First-principles data

At the HSE06-D3(BJ)//r2SCAN+rVV10 level, the reaction PH2(tBu) → PH(tBu)* + H* (PH2(tBu) = (tert-butyl)phosphine) on dimerized (100) face of Si0.5Ge0.5 (2×1 reconstruction, every dimer atom singly Cl-terminated) (surface cell area 1.22 nm²) (remark: r2SCAN+rVV10 missed its lab check on barriers; a lower, reacted state exists; one random arrangement of the alloy) shows an Ea from the adsorbed state of 1.15 eV. According to rev-vdW-DF2//r2SCAN+rVV10, the reaction Ru(cymene)(chd·H)* + H2 → RuH(cymene)(chd·H)* + H* (with that H on an atom that held the fragment) on β-Si3N4(0001) with 6.0 OH and 6.0 NH per nm², carrying the product of O-H* + Ru(cymene)(chd) → O-Ru(cymene)(chd·H)* (surface cell area 1.50 nm²) (remark: not checked against measurements; a lower path may exist; the slab has a lower form) has an Ea from the adsorbed state of 1.10 eV and an energy of the transition state with respect to the separated reactants of 1.00 eV. According to optB88-vdW//r2SCAN+rVV10, the reaction O-H* + AlH3(NMe3) → O-AlH2(NMe3)* + H2 (AlH3(NMe3) = trihydrido(trimethylamine)aluminium) on amorphous SiO2 film surface with an areal OH density of 4.1/nm² (surface cell area 1.45 nm²) (remark: r2SCAN+rVV10 missed its lab check on barriers; one patch of a glass that a learned potential made; the slab has a lower form) has an Ea from the adsorbed state of 0.47 eV and an energy of the transition state with respect to the separated reactants of -0.90 eV. At the r2SCAN+rVV10 level, the reaction OH* + OctSH → C8H17S* + H2O (OctSH = 1-octanethiol) on amorphous HfO2 film surface with an areal OH density of 6.7/nm² (surface cell area 2.39 nm²) (remark: this method missed its lab check on barriers; a lower path may exist; one patch of a glass that a learned potential made) shows an Ea from the adsorbed state of 0.55 eV and an energy of the transition state with respect to the separated reactants of -0.98 eV. At the RPBE//r2SCAN+rVV10 level, the reaction C5HF6O2* + H2 → Hhfac + H* at a full inhibitor layer of hexafluoroacetylacetone (enol) (bound by Hhfac → C5HO2F6* + ½ H2; 2.8 per nm²) on pristine (100) surface of TiN (surface cell area 1.78 nm²) (remark: r2SCAN+rVV10 missed its lab check on layers' densities and losses; a higher saddle may lie on the way; an unconfirmed saddle; its electronic state is in doubt) shows an Ea from the adsorbed state of 1.46 eV and an energy of the transition state with respect to the separated reactants of 1.62 eV. At the HSE06-D3(BJ)//r2SCAN+rVV10 level, the reaction MoOF3* + H2 → MoHOF2* + HF on amorphous Al2O3 with 7.2 OH per nm², carrying the product of O-H* + MoOF4 → O-MoOF3* + HF (1.11 nm² cell) (remark: not checked against measurements; a lower path may exist; one patch of a glass that a learned potential made; the slab has a lower form) shows an Ea from the adsorbed state of 1.32 eV and an energy of the transition state with respect to the separated reactants of 1.20 eV. According to r2SCAN+rVV10, the reaction Si3H8 → SiH(SiH3)2* + H* on buckled-dimer p(2×2) phase of the clean (100) face of germanium (surface cell area 1.28 nm²) (remark: this method missed its lab check on barriers; a lower path may exist) has an Ea from the adsorbed state of 0.49 eV and an energy of the transition state with respect to the separated reactants of -0.29 eV. According to rev-vdW-DF2//r2SCAN+rVV10, the reaction Ru(EtCp)2 → C14H17Ru* + H* (by C-H scission; Ru(EtCp)2 = bis(ethylcyclopentadienyl)ruthenium) on disordered RuO2 adlayer on Ru(0001) with surface OH coverage of 3.8 per nm² (model of native RuOx on Ru) (surface cell area 1.57 nm²) (remark: r2SCAN+rVV10 missed its lab check on barriers; an approximate top, which may be no true saddle; its electronic state is in doubt; one patch of a glass that a learned potential made) has an Ea from the adsorbed state of 0.84 eV and an energy of the transition state with respect to the separated reactants of -0.19 eV. According to optB88-vdW//r2SCAN+rVV10, the reaction Cl* + Hf(MeCp)2Me(OMe) → Me* + Hf(MeCp)2Cl(OMe) (Hf(MeCp)2Me(OMe) = methoxo(methyl)bis(methylcyclopentadienyl)hafnium) on Si(100)-(2×1) with Cl-Si-Si-Cl surface dimers (one Cl per dimer atom) (surface cell area 1.18 nm²) (remark: r2SCAN+rVV10 missed its lab check on barriers; a lower path may exist; the saddle covers only part of the step) has an Ea from the adsorbed state of 0.64 eV and an energy of the transition state with respect to the separated reactants of -0.20 eV. According to rev-vdW-DF2//r2SCAN+rVV10, the reaction Ru(EtCp)* + H2 → RuH(EtCp)* + H* (with that H on an atom that held the fragment) on AlN(0001), with NH2 on three in four of the top Al atoms and NH3 on the rest, carrying the product of N-H* + Ru(EtCp)(NC4H4) → N-Ru(EtCp)* + pyrrole (surface cell area 1.00 nm²) (remark: not checked against measurements; the polar slab has an unscreened field; the precursor's own reaction is doubtful) has an Ea from the adsorbed state of 0.93 eV, an energy of the transition state with respect to the separated reactants of 0.85 eV and a ΔE_rxn (separated reactants → adsorbed products) of -0.03 eV. According to optB88-vdW//r2SCAN+rVV10, the reaction Ir(MeCp)(chd) → Ir(chd)* + MeCp* (Ir(MeCp)(chd) = (1,3-cyclohexadiene)(methylcyclopentadienyl)iridium) on bare Cu(111) slab (surface cell area 0.88 nm²) (remark: r2SCAN+rVV10 missed its lab check on barriers) has an Ea from the adsorbed state of 0.86 eV and an energy of the transition state with respect to the separated reactants of 0.05 eV. According to RPBE//r2SCAN+rVV10, the reaction MoO2Cl2 → MoO2Cl* + Cl* on bare β-Mo2N(001) (surface cell area 1.44 nm²) (remark: r2SCAN+rVV10 missed its lab check on barriers; its electronic state is in doubt; r2SCAN+rVV10's magnetism here may be an artefact; the slab has a lower form) has an Ea from the adsorbed state of 0.39 eV and an energy of the transition state with respect to the separated reactants of -2.88 eV. According to rev-vdW-DF2//r2SCAN+rVV10, the reaction Ru(EtCp)(dmpd) → Ru(EtCp)* + dmpd* (Ru(EtCp)(dmpd) = (2,4-dimethylpentadienyl)(ethylcyclopentadienyl)ruthenium) on bare Pt(111) slab (surface cell area 1.07 nm²) (remark: r2SCAN+rVV10 missed its lab check on barriers; a higher saddle may lie on the way; crowded by its periodic images; its electronic state is in doubt; the adsorbed molecule has a nearly broken bond; the saddle may be that of another motion) has an Ea from the adsorbed state of 1.32 eV. At the r2SCAN+rVV10 level, the reaction [C4H10O3Si]H* + RuO4 → [C4H10O3Si]ORuO2(OH)* at a full inhibitor layer of butyltrihydroxysilane (bound by Si(nBu)(OH)3 → SiC4H11O3* + ½ H2; 5.1 per nm²) on bare Ru(0001) slab (surface cell area 1.57 nm²) (remark: not checked against measurements; the adsorbed precursor is ionized, so this holds only at about one per cell) shows an Ea from the adsorbed state of 1.52 eV. According to rev-vdW-DF2//r2SCAN+rVV10, the reaction [C4H9S]* + MoCl5 → Cl* + [C4H9S]MoCl4 at a full inhibitor layer of butanethiol (bound by BuSH → C4H9S* + ½ H2; 5.3 per nm²) on W(110)-(2×1)-O (0.5 ML, threefold hollow sites) (surface cell area 1.70 nm²) (remark: not checked against measurements; a higher saddle may lie on the way; an inhibitor lifts off the surface, over an unknown barrier; from a constrained structure, not a true saddle; the adsorbed precursor is ionized, so this holds only at about one per cell) has an Ea from the adsorbed state of 1.70 eV. At the rev-vdW-DF2//r2SCAN+rVV10 level, the reaction [C6H5N]H* + MoCl5 → [C6H5N]MoCl4* + HCl at a full inhibitor layer of aniline (bound by aniline + OH* → C6H6N* + H2O; 4.9 per nm²) on hydroxylated (0001) face of hexagonal wurtzite ZnO with OH in bridging positions at 5.6 groups per nm² (surface cell area 1.44 nm²) (remark: not checked against measurements; from a constrained structure, not a true saddle; the adsorbed precursor is ionized, so this holds only at about one per cell; the polar slab has an unscreened field) shows an Ea from the adsorbed state of 4.45 eV. At the rev-vdW-DF2//r2SCAN+rVV10 level, the reaction MoCl5 → MoCl4* + Cl* at a full inhibitor layer of butanethiol (bound by BuSH → C4H9S* + ½ H2; 5.0 per nm²) on Mo(110), with half a layer of O in threefold hollows (2×1) (1.82 nm² cell) (remark: not checked against measurements; from a constrained structure, not a true saddle; the adsorbed precursor is ionized, so this holds only at about one per cell) shows an Ea from the adsorbed state of 2.68 eV. At the HSE06-D3(BJ)//r2SCAN+rVV10 level, the reaction Ru(EtCp)* + H2 → RuH* + EtCpH on amorphous WO3 with 4.1 OH per nm² (a model of tungsten's native oxide), carrying the product of O-H* + Ru(EtCp)(dmpd) → O-Ru(EtCp)* + Hdmpd (surface cell area 1.46 nm²) (remark: not checked against measurements; a lower path may exist; one patch of a glass that a learned potential made; the precursor's own reaction is doubtful) shows an Ea from the adsorbed state of 1.27 eV and an energy of the transition state with respect to the separated reactants of 0.80 eV. According to optB88-vdW//r2SCAN+rVV10, the reaction O-H* + Ru(PhEt)(Et-chd) → O-Ru(Et-chd)(PhEt·H)* (Ru(PhEt)(Et-chd) = (1-ethyl-1,4-cyclohexadiene)(ethylbenzene)ruthenium) on 4H-SiC(0001), with one OH on each top Si atom (0.98 nm² cell) (remark: r2SCAN+rVV10 missed its lab check on barriers; a lower path may exist; crowded by its periodic images; on the hexagonally stacked one of this polytype's two terraces) has an Ea from the adsorbed state of 2.18 eV and an energy of the transition state with respect to the separated reactants of 1.03 eV. At the rev-vdW-DF2//r2SCAN+rVV10 level, the reaction MoCl5 → MoCl4* + Cl* at a full inhibitor layer of butylphosphonic acid (bound by BuPO3H2 → PC4H10O3* + ½ H2; 5.2 per nm²) on bare cubic TaN(100), distorted (1.54 nm² cell) (remark: not checked against measurements; a structure isn't fully relaxed; from a constrained structure, not a true saddle; its electronic state is in doubt; the adsorbed precursor is ionized, so this holds only at about one per cell; the ideal slab's distortion is peculiar to this cell) shows an Ea from the adsorbed state of 5.84 eV. According to rev-vdW-DF2//r2SCAN+rVV10, the reaction MoO2Br* + H2 → MoHOBr(OH)* on amorphous Ta2O5 with 4.7 OH per square nanometre, following O-H* + MoO2Br2 → O-MoO2Br* + HBr (surface cell area 1.27 nm²) (remark: not checked against measurements; one patch of a glass that a learned potential made; the precursor's own reaction is doubtful; the reference surface relaxed to a lower form; the slab has a lower form) has an Ea from the adsorbed state of 1.62 eV, an energy of the transition state with respect to the separated reactants of 1.52 eV and a ΔE_rxn (separated reactants → adsorbed products) of 0.60 eV. According to r2SCAN+rVV10, the reaction Si(nPr)(OMe)3 → Si(nPr)(OMe)2* + OMe* (Si(nPr)(OMe)3 = trimethoxy(propyl)silane) on native cobalt oxide, modelled as wurtzite CoO(0001) with 5.7 bridging OH/nm² (surface cell area 1.40 nm²) (remark: this method missed its lab check on barriers; a higher saddle may lie on the way; a lower path may exist; includes a rearrangement of the surface) has an Ea from the adsorbed state of 0.65 eV. According to r2SCAN+rVV10, the reaction Ru(dmbd)(CO)3 → Ru(dmbd)(CO)2* + CO* (Ru(dmbd)(CO)3 = tricarbonyl(2,3-dimethylbutadiene)ruthenium) on pristine (100) surface of TiC (surface cell area 1.21 nm²) (remark: this method missed its lab check on barriers) has an Ea from the adsorbed state of 1.12 eV and an energy of the transition state with respect to the separated reactants of -1.00 eV. At the optB88-vdW//r2SCAN+rVV10 level, the reaction Ru(EtCp)* + H2 → RuH(EtCp)* + H* (with that H on an atom that held the fragment) on Cu2O(100) with 5.6 bridging OH per nm² (a model of copper's native oxide), carrying the product of O-H* + Ru(EtCp)(dmpd) → O-Ru(EtCp)* + Hdmpd (surface cell area 1.43 nm²) (remark: not checked against measurements; the precursor's own reaction is doubtful) shows an Ea from the adsorbed state of 1.04 eV, an energy of the transition state with respect to the separated reactants of 0.93 eV and an annealed-surface reaction energy, separated reactants to adsorbed products of -0.04 eV. At the RPBE//r2SCAN+rVV10 level, the reaction C2H5O* → C2H5* + O* at a full inhibitor layer of ethanol (bound by EtOH → C2H5O* + H*; 5.1 per nm²) on clean C54-TiSi2(001) surface (surface cell area 1.57 nm²) (remark: r2SCAN+rVV10 missed its lab check on layers' densities and losses; a lower path may exist; other bonds change too; the slab has a lower form) shows a ΔE‡ of 1.91 eV.